[PBEsol] hexagonal MoP in P-6m2: density of states within about 0.2 eV of the Fermi level = 0.388 states/eV per atom, mean Fermi velocity = 6.245 10⁵ m/s
[LDA] monoclinic TaPtS4 in C2/m, pressurized to 1 GPa: density of states within about 0.2 eV of the Fermi level = 0.551 states/eV per atom
[PBE] rhombohedral Li2Ni3Ga in R-3m, +2% (10-10) biaxial strain: density of states within about 0.2 eV of the Fermi level = 0.622 states/eV per atom
[PBE] hexagonal Na6GeS in P-6m2: density of states within about 0.2 eV of the Fermi level = 0.277 states/eV per atom
[optB88-vdW] orthorhombic TaTi2VSi4 in Pmm2, pressurized to 4 GPa: density of states within about 0.2 eV of the Fermi level = 0.581 states/eV per atom
[optB86b-vdW] cubic FeZn in Pm-3m: density of states within about 0.2 eV of the Fermi level = 1.095 states/eV per atom, mean Fermi velocity = 2.835 10⁵ m/s, spin polarisation near the Fermi level = -50.38 %, largest spin moment on one atom = 2.041 μB
[PBE] tetragonal TiCoGa5 in P4/mmm, pressurized to 12 GPa: density of states within about 0.2 eV of the Fermi level = 0.367 states/eV per atom
[r2SCAN] monoclinic Au3CuSn4 in C2/m, +2% (001) biaxial strain: density of states within about 0.2 eV of the Fermi level = 0.325 states/eV per atom, energy relative to the unstrained cell = 5.846 meV/atom, mean in-plane stress, positive in tension = 2.124 GPa
[r²SCAN+rVV10] trigonal AgCuIn in P3m1: density of states within about 0.2 eV of the Fermi level = 0.299 states/eV per atom
[PBEsol] hexagonal Hf7V in P-6m2, lattice parameters set to Ti7V values: density of states within about 0.2 eV of the Fermi level = 0.895 states/eV per atom, spin polarisation near the Fermi level = 16.39 %, largest spin moment on one atom = 0.906 μB
[r2SCAN] tetragonal Ba2TaSnO6 in P4/mmm (remark: doubtful): density of states within about 0.2 eV of the Fermi level = 0.065 states/eV per atom
[PBE] tetragonal V2O5 in I4/mmm, pressurized to 16 GPa: density of states within about 0.2 eV of the Fermi level = 0.263 states/eV per atom